First-principles data

When C10H8Ag3ClN2O4S2 (C2/c, #15) is calculated with r²SCAN+rVV10, the bulk modulus B0 is 22 GPa.